First-principles data

At the r2SCAN+rVV10 level, polar Pca2₁ HfO$_2$ with cation-site fractions of 3.12% Ba and 6.25% Ta (zero pressure, one Hf$_{29}$Ta$_2$BaO$_{64}$ SQS) shows a mean Bader charge of Ta of 3.04 e, a mean Bader charge of Hf of 2.73 e, a mean Bader charge of Ba of 1.54 e and a mean Bader charge of O of -1.36 e.